DFT results

Q: What does MACE-MPA-0 (machine-learned potential) give for Zr5CN4 in I4/m, #87 (remark: without LO-TO splitting)?
A: The highest optical phonon frequency at Γ is 510 cm-1.

Q: What does MACE-MPA-0 (machine-learned potential) give for Cd4ZnTe5 in Cm (-1% biaxial strain in the (001) plane)?
A: The energy relative to the unstrained structure is 1.017 meV per atom and the mean in-plane stress (negative in compression) is -0.465 GPa.

Task: estimate the r²SCAN result for PbO2 in P42/mnm, #136 (lattice parameters set to CrO2 values).
Answer: average nearest-neighbor distance 1.868 Å and average nearest-neighbor distance at the 6-coordinate Pb site 1.906 Å

Task: estimate the r²SCAN+rVV10 result for Sr2GeMnO6 in P-3m1 (remark: not the ground state).
Answer: net spin moment 0.30 μB/atom

Task: estimate the HSE06 result for a two-dimensional crystal of MoSe2 (uniaxial strain ε_yy = +0.5%, y in-plane and ⊥ shortest lattice vector).
Answer: computed band gap 2.04 eV

Task: estimate the PBEsol result for KAgO in I4/mmm (+4.5% shear strain between [110] and [001]).
Answer: computed band gap 1.54 eV

Task: estimate the SevenNet-l3i5 (machine-learned potential) result for zinc blende InAs in F-43m, #216 ((110) in-plane biaxial strain of +3%, no out-of-plane cell relaxation).
Answer: minimum optical phonon frequency ω_min at the Γ point (imaginary modes negative) 185.6 cm-1

Task: estimate the PBE result for Mn2SeTe in P-6m2 (on the lattice of Mn2STe).
Answer: net spin moment 0.00 μB/atom